The band of the torsion of OH bonded to Si (one mode per cell) at the reacting site before the step Hf-O-H* + ZrCl4 → Hf-O-ZrCl3* + HCl (earlier: HfCl4 binds at O-H and loses Cl as HCl, then H2O replaces the grafted group's Cl with OH, releasing HCl (three times)) on (101) surface of α-cristobalite SiO₂ with 4.9 Q³ silanols/nm² (1.6 nm² per periodic cell) was studied in r²SCAN+rVV10, where its relative weight of the specified vibration in the band equals 76 %.